First-principles data

monoclinic ZrSe3 (#11), Ni substituting for Se (site 2 of 3), substitution level 1/24 / rVV10 (remark: doubtful: a label or description may not fit the structure that was computed) / substitutional energy 1.00 eV
monoclinic Mg2Zn4Se3Te3 (#8), Bi substituting for Te (next to 4 Zn), substitution level 1/9 / DFT-PBEsol (remark: doubtful) / substitutional energy 1.85 eV